{"compound": "tetragonal MgSc3Pt2", "space_group": "P4/mmm, no. 123", "method": "PET-MAD-S 1.6 (machine-learned potential)", "bulk modulus K [GPa]": 83}
{"compound": "scheelite-type CaMoO4", "space_group": "I41/a", "method": "PBEsol", "bulk modulus K [GPa]": 82, "measured": "bulk modulus = 83 GPa"}
{"compound": "rhombohedral Ga5P2As2Sb", "space_group": "R3m, no. 160", "method": "GFN1-xTB (tight binding)", "bulk modulus K [GPa]": 61}
{"compound": "Cs2SrCdCl6", "space_group": "Fm-3m", "method": "PBEsol+D3", "bulk modulus K [GPa]": 33}
{"compound": "LaCu2InO4", "space_group": "P-3m1", "method": "vdW-DF-C09", "bulk modulus K [GPa]": 116}
{"compound": "hexagonal Mg3Y3CuSi2", "space_group": "P-62m, no. 189", "method": "PET-OMat-S (machine-learned potential)", "bulk modulus K [GPa]": 69}
{"compound": "rhombohedral MgIn2GeO6", "space_group": "R3, no. 146", "method": "SevenNet-0+D3(BJ) (machine-learned potential)", "bulk modulus K [GPa]": 145}
{"compound": "tetragonal Sr2PdZnN", "space_group": "P4/mmm, no. 123", "method": "PET-MAD-S 1.6 (machine-learned potential)", "bulk modulus K [GPa]": 62}
{"compound": "tetragonal Y4NbV3Si4", "space_group": "I-42m, no. 121", "method": "PBEsol", "bulk modulus K [GPa]": 105}
{"compound": "tetragonal LaYNb4Ru6", "space_group": "I4/mmm, no. 139", "method": "PBEsol", "bulk modulus K [GPa]": 169}
{"compound": "tetragonal CuAuIn4", "space_group": "P4/mmm, no. 123", "method": "PBEsol", "bulk modulus K [GPa]": 71}
{"compound": "tetragonal BaAuSi3", "space_group": "I4mm, no. 107", "method": "HSE06", "bulk modulus K [GPa]": 82}
{"compound": "monoclinic Ti2Pt3", "space_group": "C2/m, no. 12", "method": "MACE-MPA-0 (machine-learned potential)", "bulk modulus K [GPa]": 206}
{"compound": "ScMoN3", "space_group": "Ama2", "method": "PET-MAD-S 1.6 (machine-learned potential)", "bulk modulus K [GPa]": 141}
{"compound": "Hf3Ti2In", "space_group": "Cmmm", "method": "PET-MAD-S 1.6 (machine-learned potential)", "bulk modulus K [GPa]": 99}
{"compound": "tetragonal YHfCu2", "space_group": "P4/mmm, no. 123", "method": "PBEsol", "bulk modulus K [GPa]": 100}
{"compound": "TaVGe", "space_group": "I4/mmm", "method": "PBEsol", "bulk modulus K [GPa]": 206}
{"compound": "NbTi3CN3", "space_group": "P3m1", "method": "PBEsol", "bulk modulus K [GPa]": 274}
{"compound": "trigonal BaLaAu2Sn2", "space_group": "P-3m1, no. 164", "method": "PBEsol", "bulk modulus K [GPa]": 56}
{"compound": "cubic PtSe2", "space_group": "Fd-3m, no. 227", "method": "PET-OMAD-S (machine-learned potential)", "bulk modulus K [GPa]": 35}
{"compound": "orthorhombic Hg2ZnSSe2", "space_group": "Imm2, no. 44", "method": "Stillinger-Weber (force field)", "bulk modulus K [GPa]": 64}
{"compound": "AuCu3In2", "space_group": "Amm2", "method": "PBEsol", "bulk modulus K [GPa]": 119}
{"compound": "orthorhombic CdMnTe2", "space_group": "Pmm2, no. 25", "method": "PBEsol", "remark": "not the ground state", "bulk modulus K [GPa]": 42, "measured": "Cd0.5Mn0.5Te (alloy, zincblende, F-43m): bulk modulus = 40 GPa (ultrasonic)"}
{"compound": "orthorhombic Mg2Hf5Zr3Zn2", "space_group": "Imm2, no. 44", "method": "r2SCAN", "bulk modulus K [GPa]": 87}
{"compound": "Zr3TaN4", "space_group": "Pmm2", "method": "PBEsol", "bulk modulus K [GPa]": 287}
{"compound": "tetragonal InY2Ag", "space_group": "P4/mmm, no. 123", "method": "vdW-DF3-opt1", "bulk modulus K [GPa]": 71}
{"compound": "hexagonal Sc4AlGaN2", "space_group": "P-6m2, no. 187", "method": "PBEsol", "bulk modulus K [GPa]": 114}
{"compound": "TlLiCa3O4", "space_group": "Cm", "method": "MACE-MPA-0 (machine-learned potential)", "bulk modulus K [GPa]": 35}
{"compound": "Ga6P3As2Sb", "space_group": "P-4m2", "method": "PET-MAD-S 1.6 (machine-learned potential)", "bulk modulus K [GPa]": 67}
{"compound": "trigonal Be3ZnS3Se", "space_group": "P3m1, no. 156", "method": "PBEsol", "bulk modulus K [GPa]": 86}
{"compound": "tetragonal Pb4CdTe5", "space_group": "I4/mmm, no. 139", "method": "GFN1-xTB (tight binding)", "bulk modulus K [GPa]": 80}
{"compound": "rhombohedral LaSr4", "space_group": "R-3m, no. 166", "method": "PBEsol", "bulk modulus K [GPa]": 16}